Computed values

the gas-phase protolysis Rh(EtCp)(cod) + HCOOH → Rh(HCOO)(cod) + EtCpH (EtCpH: 1-ethylcyclopentadiene, cod: 1,5-cyclooctadiene) was studied in ωB97X-D3(BJ), where its Rh-O distance (new bond in the first product) equals 2.14 Å, its Rh-O Mayer bond order (new bond in the first product) equals 0.78, its Hirshfeld charge on the Rh in the first product equals 0.37 e, its H-C distance (new bond in the second product) equals 1.11 Å and its H-C Mayer bond order (new bond in the second product) equals 0.92.
an intermediate of the gas-phase ligand exchange Rh(hfac)(CO)2 + BH3 → RhH(CO)2 + BH2OC(CF3)(CHC(CF3)(O)) (singlet, with both the old and the new bonds; hfac: hexafluoroacetylacetonate) was studied in ωB97X-D3(BJ), where its Rh-O distance (bond that the reaction breaks) equals 2.10 Å, its Rh-O Mayer bond order (bond that the reaction breaks) equals 0.21, its B-H distance (bond that the reaction breaks) equals 1.31 Å, its B-H Mayer bond order (bond that the reaction breaks) equals 0.56, its Rh-H distance (bond that the reaction forms) equals 1.75 Å and its Rh-H Mayer bond order (bond that the reaction forms) equals 0.40.